Task: estimate the r²SCAN+rVV10 result for RbH [Cmcm].
Answer: density 3.00 g/cm³, energy above competing phases 29 meV/atom and cohesive energy 1.83 eV/atom
Experiment gives RbH (B1, Fm-3m) a density of 2.65 g/cm³. Experiment gives RbH (Fm-3m) a cohesive energy of 82.8 kcal/mol (298 K).

Q: What does DFT (r2SCAN) give for Ba<sub>2</sub>CrNbO<sub>6</sub> [R3m, No. 160]?
A: The density is 6.19 g/cm³, the energy above competing phases is 30 meV/atom and the cohesive energy is 6.13 eV/atom.

Task: estimate the DFT (r2SCAN) result for Cr<sub>2</sub>O<sub>4</sub>Sr [Fd-3m, No. 227].
Answer: density 4.86 g/cm³ and cohesive energy 5.41 eV/atom

Q: What does DFT (r2SCAN) give for I<sub>6</sub>Rb<sub>2</sub>Tc [Fm-3m, No. 225]?
A: The density is 4.56 g/cm³, the energy above competing phases is -47 meV/atom and the cohesive energy is 2.65 eV/atom.

Task: estimate the r²SCAN+D4 result for AsSbTe<sub>3</sub> [R3m, No. 160].
Answer: density 6.26 g/cm³ and energy above competing phases 16 meV/atom

Task: estimate the DFT (r2SCAN) result for Al<sub>3</sub>BeN<sub>5</sub>Zr [R3m, No. 160].
Answer: density 3.98 g/cm³, energy above competing phases 72 meV/atom and cohesive energy 5.95 eV/atom

Task: estimate the r²SCAN+rVV10 result for InSe<sub>2</sub>Tl [I-4m2, No. 119] (treated as non-magnetic).
Answer: density 6.91 g/cm³ and cohesive energy 3.23 eV/atom
Experiment gives InSe2Tl (tetragonal, I4/mcm) a density of 7.18 g/cm³ (single crystal, 293 K).

Task: estimate the r²SCAN+rVV10 result for Cr<sub>2</sub>RbSbSe<sub>2</sub> [P-6m2, No. 187].
Answer: density 5.46 g/cm³, energy above competing phases 38 meV/atom and cohesive energy 3.50 eV/atom